First-principles data

When ordered SnS0.25Se0.25Te0.5 (space group R-3m) is calculated with PET-MAD-S 1.6 (machine-learned potential), the bulk modulus is 44 GPa.
When AlAg (space group P-6m2) (1 + 1 superlattice) is calculated with r2SCAN, the bulk modulus is 104 GPa.
When Zr2NbVC2N2 (space group P2/m) (2 + 2 superlattice) is calculated with SevenNet-0 (machine-learned potential), the bulk modulus is 259 GPa.
When ZrTaV4 (space group Pmma) (2 + 2 superlattice) is calculated with r2SCAN (remark: doubtful: this method may have relaxed the cell to another structure than the given one), the bulk modulus is 166 GPa.
When As1 Mn1 Te2 (space group R-3m) (1:1 superlattice) is calculated with PET-OMat-S (machine-learned potential), the bulk modulus is 51 GPa.
When Co3 Fe3 Pd2 Pt2 (space group Pmn21) (2:2 superlattice) is calculated with MACE-MPA-0 (machine-learned potential), the bulk modulus is 173 GPa.
We ran PET-OMAD-S (machine-learned potential) on Sr2CdSi (space group Amm2) and found that its bulk modulus is 32 GPa.
We ran SevenNet-0 (machine-learned potential) on C1 P1 Y10 (space group R-3m) (1:1 superlattice) and found that its bulk modulus is 49 GPa.
When Pd1 Se1 Te1 (space group P-3m1) (4:4 superlattice) is calculated with rVV10, the bulk modulus is 59 GPa.
When Al1 In1 N1 Ti2 (space group P2/c) (2:2 superlattice) is calculated with PET-OMat-S (machine-learned potential), the bulk modulus is 104 GPa.
We ran MACE-MPA-0 (machine-learned potential) on Al3 Cu1 Ti2 (space group P-6m2) and found that its bulk modulus is 119 GPa.
When Co1 Fe2 Ge1 (space group F-43m) is calculated with PET-OMat-S (machine-learned potential), the bulk modulus is 199 GPa.